Calculated properties

As2O5 [Fdd2], +2.4% biaxial strain in the (100) plane by MACE-MPA-0 (machine-learned potential) => energy relative to the unstrained cell 2.213 meV/atom, mean in-plane stress, positive in tension 0.855 GPa